Computed values

Sb (P6/mmm) by PBEsol -> calculated VBM–CBM gap 0.00 eV [experiment: Sb (amorphous): band gap = 0.1 eV]
Hf$_4$CN (Cmmm, no. 65), 1 + 1 superlattice by PBE -> calculated VBM–CBM gap 0.00 eV
Bi$_2$SeTe$_2$, sheet by HSE06 -> calculated VBM–CBM gap 1.44 eV
In$_2$GaAlAs$_2$P$_2$ (Pmm2, no. 25), 1 + 1 superlattice by PW91 -> calculated VBM–CBM gap 0.46 eV